Simulation summary

r2SCAN+rVV10 gives LiLuTe2 [P-421m] a calculated band gap E_g of 1.2 eV.
HSE06 predicts that CuBe₃S₄ [I4̄2m, #121] has a calculated band gap E_g of 0.0 eV.
HSE06 predicts that K₃Na₂Se₄I [R3m, #160] has a calculated band gap E_g of 1.9 eV.
vdW-DF3-opt2 gives BiHgS₂Cl [C2/m, #12] a calculated band gap E_g of 1.6 eV.
HSE06 gives NaNbS₂ [P6₃/mmc, #194] a calculated band gap E_g of 1.1 eV.
r2SCAN predicts that TiNbCo₄Al₂ [R3̄m, #166] has a calculated band gap E_g of 0.0 eV.
HSE06 gives CsIn₂SbO₆ [C2/m, #12] a calculated band gap E_g of 4.0 eV.
r2SCAN predicts that NaLuAg₆O₈ [Pm3̄, #200] has a calculated band gap E_g of 0.0 eV.
HSE06 predicts that LiAl₃Sb₂Te₂ [P4̄m2, #115] has a calculated band gap E_g of 2.0 eV.
HSE06 predicts that Y2SnICl [P2/m] has a calculated band gap E_g of 0.2 eV.
r2SCAN+U gives CrAs₂O₇ [P1, #1] a calculated band gap E_g of 0.4 eV.
HSE06 gives LiBa₂Sb [Fm3̄m, #225] a calculated band gap E_g of 0.0 eV.
HSE06 predicts that BaNiP₂ [Cmcm, #63] has a calculated band gap E_g of 1.2 eV.
HSE06 predicts that NaInSe2 [I-42d] has a calculated band gap E_g of 2.4 eV.
r2SCANh predicts that BaZnO₂ [Fd3̄m, #227] has a calculated band gap E_g of 1.2 eV.
r2SCAN0 gives Mg₂B₆O₁₁ [C2, #5] a calculated band gap E_g of 9.8 eV.